We ran B3LYP-D4/C-PCM on intermediate 1 for oxidative attack of Br2 on the Cd-Se bond of Cd(OH)(H2O)2-SeH (CdSe model cluster) in aqueous solution (3 further explicit waters, etchant at 1 mol/L, multistep oxidation; at this point: with the bond whole and no new group other than water on the metal) (remark: a structure keeps a stray imaginary mode) and found that its distance between the central Cd and the leaving Se is 2.836 angstrom.